| Formula | System | Functional | Remark | Result |
|---|---|---|---|---|
| amorphous mixed oxide of indium, gallium and zinc in the atomic proportions 2:1:1 | O atom (neighbours Ga at 1.89 Å (which has 3 O), Zn at 1.98 Å (4 O), In at 2.09 Å (5 O); 2.6 Å from the defect) at an O vacancy (charge 0; the missing O was bonded to 2 In and 1 Ga; nearest metals Ga at 1.6 Å, In at 1.7 Å, In at 2.2 Å, Zn at 3.8 Å and In at 3.9 Å), broadening = 1 eV, energy calibrated to expt. ZnO peak | LAK with a full core hole on r2SCAN geometries | such values missed their lab check; a learned potential made the glass | leading-edge position of the O K-edge XAS at σ_abs = 0.25 Mb 530.92 eV; O K-edge XAS intensity-weighted average energy (IWAE, 528–548 eV) 538.36 eV; energy of the 1st of 4 peaks in the oxygen K-edge X-ray absorption spectrum 533.2 eV; E_peak (O K-edge XAS, 2nd of 4 peaks) 535.6 eV; O K-edge XANES peak position (peak 3 of 4) 537.7 eV; X-ray absorption peak energy Ep (O K edge, 4th of 4 peaks) 541.5 eV |
| Ga on Al's site near the interface of Al2O3 on cation-terminated In0.5Ga0.5As(001) | 2.0 Å into the amorphous Al2O3 from interface 2, the lower cation-terminated (001) face of In0.5Ga0.5As against Al2O3, at a site bonded to 4 O | TASK | one site in one model; shallow levels aren't counted; includes a wider rearrangement of the stack | stable charge state across the In₀.₅Ga₀.₅As band gap 0.00 e |
| aminated monoclinic HfO2(001), with 3.8 bridging NH2 and 3.8 bridging OH per nm² | band of the Hf-N stretch of NH2 bonded to two Hf (one mode per cell) at the reacting site after the step N-H* + MoO2Cl2 → N-MoO2Cl* + HCl, 1.1 nm² cell | r2SCAN+rVV10 | such values missed their lab check in r2SCAN+rVV10; the product may have lower forms; less sure, as it couples to atoms that were held | harmonic normal-mode frequency 502 cm^-1 |
| amorphous In-Ga-O with In:Ga = 1:1 | O atom (bonded to 3 In at 2.03 to 2.12 Å), sample 5, generated by quenching, no defect introduced | DFT-r2SCAN | such values missed their lab check; a learned potential made the glass | ¹⁷O NMR quadrupolar coupling parameter C_Q 5.59 MHz; quadrupole asymmetry parameter η 0.34 |